Simulation summary

| crystal | space group | measured | functional | remark | result |
|---|---|---|---|---|---|
| Sn | I4/mmm, no. 139 | Sn (I41/amd): shear modulus = 18 GPa (cast); Sn (β, I41/amd): Young's modulus = 49.9 GPa (293 K) | PBEsol | - | arithmetic mean of the Voigt and Reuss shear moduli 12.96 GPa; E<sub>VRH</sub> 34.36 GPa; elastic stiffness constant C<sub>11</sub> 45.75 GPa; elastic stiffness constant C<sub>12</sub> 23.25 GPa; elastic stiffness constant C<sub>13</sub> 25.20 GPa; elastic stiffness constant C<sub>33</sub> 59.28 GPa |
| ordered Sn<sub>0.375</sub>Si<sub>0.625</sub> | Pm, no. 6 | - | SevenNet-0 (machine-learned potential) | - | arithmetic mean of the Voigt and Reuss shear moduli 17.33 GPa; E<sub>VRH</sub> 47.16 GPa; polycrystalline Poisson's ratio ν (Hill average) 0.361; hardness (Vickers, empirical estimate) 2.616 GPa |
| delafossite AgInO<sub>2</sub> | - | - | MACE-MPA-0 (machine-learned potential) | - | arithmetic mean of the Voigt and Reuss shear moduli 32.62 GPa; E<sub>VRH</sub> 87.94 GPa; elastic stiffness constant C<sub>11</sub> 134.9 GPa; elastic stiffness constant C<sub>12</sub> 53.63 GPa; elastic stiffness constant C<sub>13</sub> 67.80 GPa; elastic stiffness constant C<sub>33</sub> 268.0 GPa |
| ordered Ta<sub>0.5</sub>Nb<sub>0.5</sub>N | P-6, no. 174 | - | PET-OMat-S (machine-learned potential) | - | arithmetic mean of the Voigt and Reuss shear moduli 168.9 GPa; E<sub>VRH</sub> 425.1 GPa; elastic stiffness constant C<sub>11</sub> 490.4 GPa; elastic stiffness constant C<sub>12</sub> 213.1 GPa; elastic stiffness constant C<sub>13</sub> 158.1 GPa; elastic stiffness constant C<sub>33</sub> 605.9 GPa |
| ordered Mg<sub>0.25</sub>Zn<sub>0.75</sub>O | P-43m, no. 215 | - | PBEsol | - | arithmetic mean of the Voigt and Reuss shear moduli 40.93 GPa; E<sub>VRH</sub> 111.8 GPa; enthalpy of mixing ΔH<sub>mix</sub> from the F-43m end members ZnO and MgO -9.119 meV atom⁻¹ |
| Si4C2SnGe | Pm | - | GFN1-xTB (tight binding) | - | arithmetic mean of the Voigt and Reuss shear moduli 51.53 GPa; E<sub>VRH</sub> 132.1 GPa; highest Γ-point phonon frequency of the simulation cell 737.0 cm⁻¹ |
| Pt3PdBiSb7 | R3 | - | MACE-MPA-0 (machine-learned potential) | - | arithmetic mean of the Voigt and Reuss shear moduli 39.48 GPa; E<sub>VRH</sub> 102.9 GPa; highest Γ-point phonon frequency of the simulation cell 172.3 cm⁻¹; enthalpy of mixing ΔH<sub>mix</sub> from the R-3 end members Pt<sub>3</sub>PdBi<sub>8</sub> and Pt<sub>3</sub>PdSb<sub>8</sub> 5.508 meV atom⁻¹; polycrystalline Poisson's ratio ν (Hill average) 0.303; longitudinal sound velocity v<sub>l</sub> (polycrystalline) 3.716 km/s |
| Hf2TaC3 | C2/m | - | PET-OMAD-S (machine-learned potential) | - | arithmetic mean of the Voigt and Reuss shear moduli 173.6 GPa; E<sub>VRH</sub> 425.2 GPa |
| Ta<sub>3</sub>Pb<sub>3</sub>SeS<sub>5</sub> | P31m, no. 157 | - | PET-OMat-S (machine-learned potential) | - | arithmetic mean of the Voigt and Reuss shear moduli 20.09 GPa; E<sub>VRH</sub> 54.43 GPa; highest Γ-point phonon frequency of the simulation cell 372.8 cm⁻¹; enthalpy of mixing ΔH<sub>mix</sub> from the P-6m2 end members TaPbSe<sub>2</sub> and TaPbS<sub>2</sub> 1.306 meV atom⁻¹ |
| CdMg2O2STeZn | Pm | - | PBEsol | - | arithmetic mean of the Voigt and Reuss shear moduli 11.61 GPa; E<sub>VRH</sub> 31.79 GPa; highest Γ-point phonon frequency of the simulation cell 597.5 cm⁻¹; polycrystalline Poisson's ratio ν (Hill average) 0.370; longitudinal sound velocity v<sub>l</sub> (polycrystalline) 3.461 km/s; v<sub>t</sub> (polycrystal) 1.574 km/s |
| MgZnAsCl | P3m1, no. 156 | - | PBE+D3(BJ) | doubtful | arithmetic mean of the Voigt and Reuss shear moduli 9.58 GPa; E<sub>VRH</sub> 25.98 GPa; elastic stiffness constant C<sub>11</sub> 75.51 GPa; elastic stiffness constant C<sub>12</sub> 56.12 GPa; elastic stiffness constant C<sub>13</sub> 18.37 GPa; elastic stiffness constant C<sub>33</sub> 20.62 GPa |
| ordered Cd<sub>0.2</sub>Hg<sub>0.8</sub>S | I-4m2, no. 119 | - | PBE | doubtful | arithmetic mean of the Voigt and Reuss shear moduli 15.49 GPa; E<sub>VRH</sub> 42.20 GPa; elastic stiffness constant C<sub>11</sub> 77.97 GPa; elastic stiffness constant C<sub>12</sub> 29.94 GPa; elastic stiffness constant C<sub>13</sub> 45.34 GPa; elastic stiffness constant C<sub>33</sub> 61.49 GPa |
| Sn<sub>3</sub>Si<sub>4</sub>Ge<sub>7</sub> | R3m, no. 160 | - | PET-OMat-S (machine-learned potential) | - | arithmetic mean of the Voigt and Reuss shear moduli 35.10 GPa; E<sub>VRH</sub> 86.90 GPa; elastic stiffness constant C<sub>11</sub> 104.2 GPa; elastic stiffness constant C<sub>12</sub> 30.03 GPa; elastic stiffness constant C<sub>13</sub> 28.34 GPa; elastic stiffness constant C<sub>33</sub> 116.0 GPa |
| HfZr4TiN6 | Cm | - | PET-MAD-S 1.6 (machine-learned potential) | - | arithmetic mean of the Voigt and Reuss shear moduli 168.8 GPa; E<sub>VRH</sub> 409.5 GPa; polycrystalline Poisson's ratio ν (Hill average) 0.213 |
| Cd2Zn3S3Te2 | R3m | - | PBE | doubtful | arithmetic mean of the Voigt and Reuss shear moduli 16.07 GPa; E<sub>VRH</sub> 43.42 GPa; elastic stiffness constant C<sub>11</sub> 65.89 GPa; elastic stiffness constant C<sub>12</sub> 43.69 GPa; elastic stiffness constant C<sub>13</sub> 31.14 GPa; elastic stiffness constant C<sub>33</sub> 96.35 GPa |
| ordered Sn<sub>0.5</sub>Ge<sub>0.5</sub>Se<sub>0.5</sub>Te<sub>0.5</sub> | R3m, no. 160 | - | PET-MAD-S 1.6 (machine-learned potential) | doubtful: it relaxed to a cell whose proportions differ from the given one's by over 8% | arithmetic mean of the Voigt and Reuss shear moduli 17.43 GPa; E<sub>VRH</sub> 42.84 GPa; elastic stiffness constant C<sub>11</sub> 67.42 GPa; elastic stiffness constant C<sub>12</sub> 16.14 GPa; elastic stiffness constant C<sub>13</sub> 20.49 GPa; elastic stiffness constant C<sub>33</sub> 22.75 GPa |
| Mg<sub>12</sub>CdAgIn<sub>2</sub> | I4/mmm, no. 139 | - | MACE-MPA-0 (machine-learned potential) | - | arithmetic mean of the Voigt and Reuss shear moduli 16.14 GPa; E<sub>VRH</sub> 42.51 GPa; highest Γ-point phonon frequency of the simulation cell 232.0 cm⁻¹; enthalpy of mixing ΔH<sub>mix</sub> from the P4/mmm end members Mg<sub>6</sub>AgIn and Mg<sub>6</sub>CdIn 1.979 meV atom⁻¹ |
| ordered WGe<sub>0.5</sub>Si<sub>1.5</sub> | Amm2, no. 38 | - | PBEsol | - | arithmetic mean of the Voigt and Reuss shear moduli 187.4 GPa; E<sub>VRH</sub> 438.8 GPa |
| ordered Al<sub>0.25</sub>In<sub>0.25</sub>Ga<sub>0.5</sub>Sb | P-42m, no. 111 | - | PBEsol | - | arithmetic mean of the Voigt and Reuss shear moduli 25.82 GPa; E<sub>VRH</sub> 65.83 GPa; highest Γ-point phonon frequency of the simulation cell 307.7 cm⁻¹; enthalpy of mixing ΔH<sub>mix</sub> from the P-43m end members Al<sub>3</sub>InSb<sub>4</sub> and InGa<sub>3</sub>Sb<sub>4</sub> 2.615 meV atom⁻¹; polycrystalline Poisson's ratio ν (Hill average) 0.275; hardness (Vickers, empirical estimate) 3.899 GPa |
| Ga<sub>4</sub>ScAlN<sub>6</sub> | Cm, no. 8 | - | PBE | - | arithmetic mean of the Voigt and Reuss shear moduli 84.28 GPa; E<sub>VRH</sub> 216.3 GPa; highest Γ-point phonon frequency of the simulation cell 706.8 cm⁻¹; enthalpy of mixing ΔH<sub>mix</sub> from the Cm end members Ga<sub>2</sub>AlN<sub>3</sub> and Ga<sub>2</sub>ScN<sub>3</sub> 8.104 meV atom⁻¹; polycrystalline Poisson's ratio ν (Hill average) 0.284; longitudinal sound velocity v<sub>l</sub> (polycrystalline) 7.466 km/s |
| L12 AgPt<sub>3</sub> | - | - | PET-OMAD-S (machine-learned potential) | - | arithmetic mean of the Voigt and Reuss shear moduli 64.84 GPa; E<sub>VRH</sub> 177.1 GPa; ΔE<sub>mix</sub> vs. Fm-3m Pt and Fm-3m Ag 29.05 meV atom⁻¹; polycrystalline Poisson's ratio ν (Hill average) 0.365; longitudinal sound velocity v<sub>l</sub> (polycrystalline) 4.025 km/s; v<sub>t</sub> (polycrystal) 1.854 km/s |
| CoIr | P4/mmm, no. 123 | - | r²SCAN | doubtful | arithmetic mean of the Voigt and Reuss shear moduli 114.0 GPa; E<sub>VRH</sub> 270.4 GPa; polycrystalline Poisson's ratio ν (Hill average) 0.186; longitudinal sound velocity v<sub>l</sub> (polycrystalline) 4.288 km/s; v<sub>t</sub> (polycrystal) 2.663 km/s; θ<sub>D</sub> from the mean sound velocity 372.0 K |
| Ba8HfZrO12 | R-3 | - | SevenNet-0 (machine-learned potential) | - | arithmetic mean of the Voigt and Reuss shear moduli 36.51 GPa; E<sub>VRH</sub> 94.33 GPa; highest Γ-point phonon frequency of the simulation cell 573.2 cm⁻¹; enthalpy of mixing ΔH<sub>mix</sub> from the R-3c end members Ba<sub>4</sub>HfO<sub>6</sub> and Ba<sub>4</sub>ZrO<sub>6</sub> -0.075 meV atom⁻¹; polycrystalline Poisson's ratio ν (Hill average) 0.292; longitudinal sound velocity v<sub>l</sub> (polycrystalline) 4.487 km/s |
| ordered Zr<sub>0.2</sub>Ti<sub>0.8</sub>N | I4/m, no. 87 | - | PET-OMat-S (machine-learned potential) | - | arithmetic mean of the Voigt and Reuss shear moduli 141.5 GPa; E<sub>VRH</sub> 358.5 GPa; elastic stiffness constant C<sub>11</sub> 474.9 GPa; elastic stiffness constant C<sub>12</sub> 151.8 GPa; elastic stiffness constant C<sub>13</sub> 138.3 GPa; elastic stiffness constant C<sub>33</sub> 501.8 GPa |